Computed values

We ran LDA on a (11-20)-oriented surface of Ni3CuAl3 (R3m, No. 160) (4.0 Å film) (remark: doubtful: it includes the strain energy of another functional's geometry) and found that its surface energy σ is 2.02 J/m2. We ran r²SCAN on Co substituting for Fe in CsFeF4 (Pbcm) (25% Co) (remark: not the ground state) and found that its total spin moment ms of the cell is 19 Bohr magnetons and its maximum atom-resolved spin moment is 4.149 Bohr magnetons.